DFT results

crystal, symmetry, functional, remark, calculated bandgap [eV]
TlGa2I3, I4/mmm, HSE, -, 2.1
Y2Fe3Ni, R-3m, r²SCAN, -, 0.0
Ba3Ho2OsO9, P-3m1, HSE, 4f levels left out, 0.9
Ba3AcMn2O8, Amm2, HSE, -, 0.0
Co3Ta2S8, Pbam, HSE, -, 0.0
Fr2WF6, I4/mmm, HSE, -, 2.1
Gd2BiI2, P-3m1, r2SCAN+rVV10, -, 0.0
Sr4AlNbO8, P21/c, HSE, -, 4.6